We ran LAK on r2SCAN geometries on an O atom (bonded to 4 In at 2.09 to 2.36 Å) in amorphous In-Zn oxide (In:Zn = 5:1) (defect-free, quenched sample 1) (remark: such values missed their lab check; a learned potential made the glass) and found that its ¹⁷O C_Q is 2.12 MHz.
We ran r²SCAN on an O atom (bonded to 2 Ga; to 3 Ga and 1 Zn without the defect; 3.93 Å from the defect) at an O vacancy (charge +2; the missing O was bonded to 3 Ga; nearest metals Ga at 2.0 Å, Ga at 2.1 Å, Ga at 2.2 Å, Zn at 2.7 Å and Zn at 3.1 Å) in non-crystalline In–Ga–Zn oxide with [In]:[Ga]:[Zn] = 1:2:1 (remark: such values missed their lab check; a learned potential made the glass) and found that its ¹⁷O C_Q is -4.19 MHz and its EFG tensor asymmetry is 0.80.
When an O atom (bonded to 2 Ga and 1 Zn; 3.15 Å from the defect) at an O vacancy holding one H (charge +1; as H on metal; the missing O was bonded to 1 In, 2 Ga and 1 Zn; nearest metals Ga at 1.7 Å, In at 2.5 Å, Ga at 2.6 Å, Zn at 2.7 Å and Ga at 3.4 Å) in low-density a-InGaZnO4 (ρ = 5.53 g/cm³) is calculated with HSE06 on r2SCAN geometries (remark: such values missed their lab check; a learned potential made the glass), the ¹⁷O C_Q is 5.36 MHz.
We ran LAK on r2SCAN geometries on an O atom (bonded to 3 Ga; 2.87 Å from the defect) at an O vacancy holding one H (charge -1; as H on metal; the missing O was bonded to 2 Ga and 2 Zn; nearest metals Ga at 1.8 Å, Ga at 2.2 Å, Zn at 2.4 Å, Zn at 2.6 Å and Zn at 2.9 Å) in non-crystalline In–Ga–Zn oxide with [In]:[Ga]:[Zn] = 1:3:6 (remark: such values missed their lab check; a learned potential made the glass; metals trap two of the electrons, and in HSE06 such forms are almost never as stable as charge +1) and found that its ¹⁷O C_Q is 5.66 MHz.
We ran LAK on r2SCAN geometries on an O atom (bonded to 1 Ga and 2 Zn; 2.88 Å from the defect) at an O vacancy holding one H (charge +1; as H on metal; the missing O was bonded to 2 Ga and 2 Zn; nearest metals Zn at 1.8 Å, Zn at 2.0 Å, Ga at 2.5 Å, Zn at 3.0 Å and Ga at 3.0 Å) in Ga-Zn-O in the amorphous phase (Ga:Zn at. ratio 1:1) (remark: such values missed their lab check; a learned potential made the glass) and found that its ¹⁷O C_Q is 4.74 MHz.
We ran HSE06 on r2SCAN geometries on an O atom (bonded to 2 In and 1 Ga; 3.98 Å from the defect) at an O vacancy holding one H (charge +1; as H on metal; the missing O was bonded to 1 In and 2 Ga; nearest metals Ga at 2.1 Å, In at 2.3 Å, Ga at 2.7 Å, Ga at 3.3 Å and In at 3.5 Å) in In-Ga-O in the amorphous phase (In:Ga at. ratio 3:1) (remark: such values missed their lab check; a learned potential made the glass; the sign means little, as η is near 1) and found that its ¹⁷O C_Q is -4.73 MHz.
We ran HSE06 on r2SCAN geometries on an O atom (bonded to 2 In and 1 Ga; 3.19 Å from the defect) at an O vacancy holding two H (charge +2; as one H on metal and a hydroxyl; the missing O was bonded to 3 In and 1 Ga; nearest metals In at 2.2 Å, In at 2.2 Å, In at 2.3 Å, Ga at 2.4 Å and In at 3.1 Å) in non-crystalline In–Ga–Zn oxide with [In]:[Ga]:[Zn] = 4:1:1 (remark: such values missed their lab check; a learned potential made the glass) and found that its ¹⁷O C_Q is 5.24 MHz.
We ran LAK on r2SCAN geometries on an O atom (bonded to 2 In and 2 Zn at 1.91 to 2.16 Å) in non-crystalline In–Ga–Zn oxide with [In]:[Ga]:[Zn] = 2:1:2 (quenched, defect-free, sample ID 3) (remark: such values missed their lab check; a learned potential made the glass) and found that its ¹⁷O C_Q is 2.31 MHz.
When an O atom (bonded to 2 In, 1 Ga and 1 Zn; to 2 In and 1 Zn without the defect; 3.06 Å from the defect) at an O vacancy holding two H (charge +2; as one H on metal and a hydroxyl; the missing O was bonded to 4 In; nearest metals In at 2.1 Å, In at 2.3 Å, In at 2.6 Å, In at 2.6 Å and In at 3.3 Å) in non-crystalline In–Ga–Zn oxide with [In]:[Ga]:[Zn] = 4:2:3 is calculated with r²SCAN (remark: such values missed their lab check; a learned potential made the glass; the sign means little, as η is near 1), the ¹⁷O C_Q is -2.05 MHz and the EFG tensor asymmetry is 0.99.
We ran r²SCAN on an O atom (bonded to 3 Ga and 1 Zn at 1.84 to 2.29 Å) in Ga-Zn-O in the amorphous phase (Ga:Zn at. ratio 5:1) (quenched, defect-free, sample ID 2) (remark: such values missed their lab check; a learned potential made the glass; the sign means little, as η is near 1) and found that its ¹⁷O C_Q is 3.56 MHz and its EFG tensor asymmetry is 0.90.
We ran LAK on r2SCAN geometries on an O atom (bonded to 3 In; 2.99 Å from the defect) at interstitial H (charge -1; as H on metal; nearest metals Zn at 1.7 Å, In at 1.8 Å, Zn at 2.6 Å, Zn at 3.1 Å and Ga at 3.2 Å) in non-crystalline In–Ga–Zn oxide with [In]:[Ga]:[Zn] = 5:1:3 (remark: such values missed their lab check; a learned potential made the glass; usually not the lowest form at this charge) and found that its ¹⁷O C_Q is 4.61 MHz.
When an O atom (bonded to 2 In and 1 Ga; 2.93 Å from the defect) at interstitial H (charge -1; as H on metal; nearest metals Ga at 1.7 Å, Ga at 1.7 Å, Ga at 2.8 Å, Ga at 3.1 Å and Zn at 3.3 Å) in amorphous In-Ga-Zn oxide (In:Ga:Zn = 2:1:1) is calculated with LAK on r2SCAN geometries (remark: such values missed their lab check; a learned potential made the glass; usually not the lowest form at this charge), the ¹⁷O C_Q is 5.15 MHz.
We ran LAK on r2SCAN geometries on an O atom (bonded to 2 In and 2 Zn; 3.35 Å from the defect) at interstitial H (charge +1; as a hydroxyl; nearest metals Zn at 2.3 Å, Ga at 2.4 Å, Zn at 2.7 Å, In at 2.8 Å and Ga at 2.9 Å) in amorphous In-Ga-Zn oxide (In:Ga:Zn = 3:1:2) (remark: such values missed their lab check; a learned potential made the glass) and found that its ¹⁷O C_Q is -2.49 MHz.
When an O atom (bonded to 3 In and 1 Zn; 3.02 Å from the defect) at an O vacancy holding two H (charge 0; as two H on metals; the missing O was bonded to 2 In and 2 Zn; nearest metals Zn at 1.9 Å, In at 2.2 Å, Zn at 2.5 Å, In at 2.5 Å and Zn at 3.0 Å) in non-crystalline In–Ga–Zn oxide with [In]:[Ga]:[Zn] = 3:1:1 is calculated with LAK on r2SCAN geometries (remark: such values missed their lab check; a learned potential made the glass), the ¹⁷O C_Q is -2.10 MHz.
When an O atom (bonded to 1 In and 2 Ga; 2.82 Å from the defect) at interstitial H (charge +1; as a hydroxyl; nearest metals Ga at 2.3 Å, Zn at 2.4 Å, Ga at 2.7 Å, Zn at 2.9 Å and Ga at 3.6 Å) in non-crystalline In–Ga–Zn oxide with [In]:[Ga]:[Zn] = 1:1:2 is calculated with r²SCAN (remark: such values missed their lab check; a learned potential made the glass), the ¹⁷O C_Q is 4.90 MHz and the EFG tensor asymmetry is 0.42.
We ran r²SCAN on an O atom (neighbours Zn at 2.05 Å (which has 4 O), In at 2.11 Å (4 O), Zn at 2.14 Å (5 O), Zn at 2.14 Å (5 O); 2.36 Å from the defect) at an O vacancy holding one H (charge -1; as H on metal; the missing O was bonded to 3 In and 1 Zn; nearest metals In at 1.7 Å, In at 2.3 Å, In at 2.5 Å, In at 2.5 Å and Zn at 3.5 Å) in In-Zn-O in the amorphous phase (In:Zn at. ratio 1:1) (remark: such values missed their lab check; a learned potential made the glass; it may ionize in a larger cell; metals trap two of the electrons, and in HSE06 such forms are almost never as stable as charge +1) and found that its ¹⁷O C_Q is -3.38 MHz and its EFG tensor asymmetry is 0.71.
We ran r2SCAN with semicore states on an O atom (bonded to 1 In and 3 Ga at 1.91 to 2.37 Å) in In-Ga-O in the amorphous phase (In:Ga at. ratio 1:5) (quenched, defect-free, sample ID 1) (remark: such values missed their lab check; a learned potential made the glass) and found that its ¹⁷O C_Q is -1.57 MHz.
We ran LAK on r2SCAN geometries on an O atom (bonded to 1 In and 2 Zn; 1.64 Å from the defect) at an O vacancy holding two H (charge +2; as one H on metal and a hydroxyl; the missing O was bonded to 2 In and 2 Zn; nearest metals Zn at 2.0 Å, In at 2.1 Å, In at 2.6 Å, Zn at 3.0 Å and Zn at 3.0 Å) in In-Zn-O in the amorphous phase (In:Zn at. ratio 1:2) (remark: such values missed their lab check; a learned potential made the glass; the sign means little, as η is near 1) and found that its ¹⁷O C_Q is -2.61 MHz.
We ran LAK on r2SCAN geometries on an O atom (bonded to 2 Ga and 1 Zn; 3.37 Å from the defect) at an O vacancy holding one H (charge -1; as H on metal; the missing O was bonded to 1 In, 1 Ga and 2 Zn; nearest metals Ga at 1.5 Å, Zn at 1.9 Å, Zn at 2.6 Å, In at 2.7 Å and Ga at 3.6 Å) in non-crystalline In–Ga–Zn oxide with [In]:[Ga]:[Zn] = 1:3:2 (remark: such values missed their lab check; a learned potential made the glass; it may ionize in a larger cell; metals trap two of the electrons, and in HSE06 such forms are almost never as stable as charge +1) and found that its ¹⁷O C_Q is 5.34 MHz.
When an O atom (bonded to 1 In and 2 Ga; 3.45 Å from the defect) at an O vacancy holding one H (charge +1; as H on metal; the missing O was bonded to 2 In and 2 Ga; nearest metals Ga at 1.8 Å, Ga at 2.2 Å, In at 2.3 Å, In at 2.7 Å and Ga at 3.5 Å) in In-Ga-O in the amorphous phase (In:Ga at. ratio 1:2) is calculated with r²SCAN (remark: such values missed their lab check; a learned potential made the glass; includes a lasting rearrangement of the glass), the ¹⁷O C_Q is 5.71 MHz and the EFG tensor asymmetry is 0.42.
We ran r²SCAN on an O atom (bonded to 3 In and 1 Zn; 3.79 Å from the defect) at interstitial H (charge +1; as a hydroxyl; nearest metals Zn at 2.2 Å, Zn at 2.3 Å, Zn at 2.4 Å, In at 2.8 Å and In at 2.9 Å) in non-crystalline In–Ga–Zn oxide with [In]:[Ga]:[Zn] = 5:1:6 (remark: such values missed their lab check; a learned potential made the glass) and found that its ¹⁷O C_Q is 3.19 MHz and its EFG tensor asymmetry is 0.77.